First-principles data

Crystal & Symmetry & Functional & Result \\
\hline
hexagonal Zr3Tl2B4 & P-6m2 & r2SCAN+rVV10 & density 9.04 g/cm³; cohesive energy 6.04 eV/atom; states at Fermi level 0.356 per eV per atom \\
tetragonal CaCu2SnSe4 & I-4 & DFT (r2SCAN) & density 4.82 g/cm³; energy above competing phases 126 meV/atom; cohesive energy 3.63 eV/atom \\
Cs3Al2H3F6 & R-3c & r2SCAN+rVV10 & density 4.08 g/cm³; energy above competing phases 4 meV/atom; cohesive energy 4.10 eV/atom \\
monoclinic Pr12N7F2 & C2/m & DFT (r2SCAN) & density 6.92 g/cm³; energy above competing phases 51 meV/atom; states at Fermi level 0.35 per eV per atom \\
NaInTe2 & I-42d & r2SCAN+rVV10 & density 4.39 g/cm³; energy above competing phases 23 meV/atom; cohesive energy 2.90 eV/atom \\
monoclinic SnCl4·3H2O & P21/c & r2SCAN+rVV10 & density 2.60 g/cm³; energy above competing phases -3 meV/atom; cohesive energy 3.40 eV/atom \\
rhombohedral Ni(NO3)2 & R-3 & r2SCAN+U+rVV10 & density 3.16 g/cm³; energy above competing phases -138 meV/atom \\
orthorhombic TaNbN2 & Imm2 & DFT (r2SCAN) & density 11.59 g/cm³; energy above competing phases 17 meV/atom; cohesive energy 7.33 eV/atom; states at Fermi level 0.03 per eV per atom \\
monoclinic BaNi7Co2O18 & C2/m & r2SCAN+U+rVV10 & density 4.23 g/cm³; energy above competing phases 104 meV/atom \\
foordite (SnNb2O6) & - & r2SCAN+rVV10 & density 5.75 g/cm³; energy above competing phases -32 meV/atom; cohesive energy 6.43 eV/atom \\
orthorhombic CuTa12Mo11O48 & Fmm2 & r2SCAN+U & density 7.85 g/cm³; energy above competing phases 41 meV/atom \\
monoclinic BiTeSe4 & P2/m & optB86b-vdW & density 6.56 g/cm³; energy above competing phases 86 meV/atom; states at Fermi level 0.49 per eV per atom \\